Computed values

We ran RPBE ΔSCF on r2SCAN+rVV10 geometries on a surface Ru atom (bonded to 6 Al and 4 Ru, and to 2 C of the adsorbate; 0.2 Å above the adsorbate-free surface's top heavy atom) beside intact adsorbed tricarbonyl(1,3-cyclohexadiene)ruthenium on bare RuAl(110) (coverage 1.00 per nm²) (remark: its lab check passed, but had no case like this) and found that its ΔBE(Ru 3d5/2) vs. the substrate peak is 0.56 eV.
We ran GGA-PBEsol on interstitial S in CoSi [P213] (remark: not checked against measurements; a host atom left its site as it relaxed; may not be converged with the cell's size) and found that its formation energy relative to the most stable S site in the extreme Co-rich limit, where a native defect has zero formation energy is 6.17 eV, its formation energy relative to the most stable S site in the extreme Si-rich limit, where a native defect has zero formation energy is 4.13 eV and its formation energy relative to the most stable S site, at the midpoint of the chemical potential range is 5.15 eV.
When the reaction BCl3(g) + H* → BCl2* + HCl(g) (exchange with a surface group; the two bonds swap partners) at a surface Si atom that is rebonded to a step on Si(001)-(2×1):H with rebonded SB steps (slab model with a 4.73 nm² lateral cell) is calculated with transition-state theory on ωB97M-V//r2SCAN+rVV10 (remark: not checked against measurements), the log10 r (r in s⁻¹ per free site), from the gas phase at 1 Torr and 400 °C is -8.1, the log10 r (r in s⁻¹ per free site), from the gas phase at 1 Torr and 600 °C is -5.6, the log10 r (r in s⁻¹ per free site), from the gas phase at 1 Torr and 800 °C is -4.0, the log10 r (r in s⁻¹ per free site), from the gas phase at 1 Torr and 1000 °C is -2.9, the base-10 logarithm of the rate constant (s⁻¹) at 400 °C, with the adsorbed state as the initial state is 0.0 and the base-10 logarithm of the rate constant (s⁻¹) at 600 °C, with the adsorbed state as the initial state is 2.8.
We ran r2SCAN+rVV10 on one He atom in glassy SiO2 of low density (lowest-energy site in one cell, centered 3.11 Å from the nearest atom of the pristine glass, shortest contact He–O 3.12 Å) (remark: not checked against measurements; the glass is a bond-switching model) and found that its E_sol (vs. free gas, < 0 if bound) is -0.04 eV and its ZPE correction to E_sol is 0.01 eV.